According to PBE, a (11-20)-oriented surface of In₂CO (R3m, No. 160) (slab thickness = 7.4 Å) has an ionization energy of 4.8 eV.